Calculations on PbCd₅S₂Se₄ (Cm, no. 8) (uniaxial [010] strain of +1.5%) with GGA-PBEsol yield a mean atomic volume of 29 Å^3/atom.

With GGA-PBE, we obtain for Pd₄GeSi₃ (Pm, no. 6) a mean atomic volume of 15 Å^3/atom.